First-principles data

Within r2SCAN with half a core hole, an O atom (of a hydroxyl; neighbours Zn at 2.00 Å (which has 4 O), Zn at 2.15 Å (4 O), In at 2.18 Å (6 O); H at 0.979 Å; 0.98 Å from the defect) at interstitial H (charge +1; as a hydroxyl; nearest metals Zn at 2.5 Å, Zn at 2.5 Å, In at 2.6 Å, Zn at 2.7 Å and Ga at 3.1 Å) in InGaZnO$_{4}$ in the amorphous state (broadening width 1 eV, energies corrected to reproduce the experimental peak in ZnO) (remark: not checked against measurements; a learned potential made the glass; includes a lasting rearrangement of the glass) is found to have a peak cross-section of the O K-edge absorption (1st of 2 peaks) of 0.63 Mb and a peak cross-section of the O K-edge absorption (2nd of 2 peaks) of 1.47 Mb.